Q: What does r2SCAN give for Cl3 Cr1 Cs1 (C2/m) (remark: not the ground state)?
A: The magnetic moment is 0.80 μB/atom.

Task: estimate the PW91 result for Ba1 O6 Sn1 Sr1 Ti1 (I-4).
Answer: computed band gap 3.09 eV

Q: What does PET-MAD-S 1.6+D3(BJ) (machine-learned potential) give for ordered In0.5Ga0.5P0.25Sb0.5As0.25 (P1)?
A: The volume is 27.2 Å³/atom.

Q: What does PBEsol give for Sc substituting for Nb (site 2 of 2) in NbSiC2 (P3m1) (1 in 8)?
A: The density of states within about 0.4 eV of the Fermi level is 0.324 states/eV per atom.

Task: estimate the r2SCAN result for oxygen replacing carbon (O_C) (site 3 of 3) in C5 Hf8 (R-3m) (1-in-10 replacement).
Answer: substitution energy -3.58 eV

Task: estimate the PBEsol result for O4 Ta1 Y1 (P2_1).
Answer: mean distance from Ta to its 7 nearest neighbours 2.060 Å

Q: What does vdW-DF-cx give for the (010) surface of Ta2O5 (Cmmm) (19.7 Å film)?
A: The electron affinity is 4.70 eV.
When Ta2O5 (phase not stated) is measured, the electron affinity is 3.3 eV.

Q: What does PBEsol give for nitrogen replacing oxygen (N_O) in Bi2 O6 Sr1 (P-31m) (1-in-18 replacement)?
A: The substitution energy is 4.53 eV.

Task: estimate the PBEsol result for a neutral Cd-on-Zn antisite in MgCdZnO3 (P3m1) (24-atom cell, from the pure elements).
Answer: formation energy 1.06 eV

Q: What does revPBE+D3(BJ) give for a nanosheet of ordered Bi2Se0.5S2.5 (Pm) (3L) (remark: doubtful)?
A: The electron affinity is 4.95 eV.

Q: What does r2SCAN give for a (11-20)-oriented surface of C2 Ge1 Pb3 (P3m1) (7.8-Å-thick slab)?
A: The mean distance to the nearest neighbour is 2.305 Å, the distance between the film's outermost nuclei is 6.436 Å and the shortest distance between two atoms is 2.217 Å.

Q: What does PBE+D3(BJ) give for a (10-10)-oriented surface of wurtzite InP (P6_3mc) (14.6-Å-thick slab) (remark: doubtful: it includes the strain energy of another functional's geometry)?
A: The surface energy is 0.74 J/m2.
In the lab, InP (F-43m) shows a surface energy of 0.86 J/m² (single crystal, (110) face, indentation bend fracture).